r2SCAN+rVV10 gives a free-standing (101) slab of polar orthorhombic (Pca21) ZrO$_2$ with 8 cation layers (polar along c, added F⁻/H⁺ ion pairs at 1 per 37 Å² cell, anion on the positive face and cation on the negative) (remark: not checked against measurements) an interplanar spacing of cation planes 1 and 2, indexed from the surface the polarization points toward of 1.674 Å, an interplanar spacing of cation planes 2 and 3, indexed from the surface the polarization points toward of 1.839 Å, an interplanar spacing of cation planes 3 and 4, indexed from the surface the polarization points toward of 1.829 Å, an interplanar spacing of cation planes 4 and 5, indexed from the surface the polarization points toward of 1.839 Å, an interplanar spacing of cation planes 5 and 6, indexed from the surface the polarization points toward of 1.797 Å and an interplanar spacing of cation planes 6 and 7, indexed from the surface the polarization points toward of 1.923 Å.
r2SCAN+rVV10 predicts that a substrate-free TiO$_2$ film (tetragonal rutile, P42/mnm) with (101) orientation and 6 layers of cations (without adsorbed species) (remark: not checked against measurements) has a cation interlayer distance d_1,2, counted from the surface and averaged over the two sides of the slab of 2.349 Å, a cation interlayer distance d_2,3, counted from the surface and averaged over the two sides of the slab of 2.562 Å and a cation interlayer distance d_3,4, counted from the surface and averaged over the two sides of the slab of 2.421 Å.